First-principles data

compound; case; functional; remark; initial-state chemical shift of the O 1s binding energy from its mean in the defect-free film [eV]; O 1s binding energy shift without final-state effects, relative to the same atom in the absence of the defect [eV]
amorphous InGaZnO4; "O atom (bonded to 3 In and 1 Zn; 3.43 Å from the defect) at an O vacancy (charge +2; the missing O was bonded to 3 In and 1 Zn; nearest metals In at 2.2 Å, Zn at 2.3 Å, In at 2.4 Å, In at 2.6 Å and Ga at 3.1 Å)"; DFT-r2SCAN; "not checked against measurements; a learned potential made the glass; without the cell's charged background, about 0.2 eV higher per unit of positive charge; with the core hole its sign may differ"; 0.59; 0.30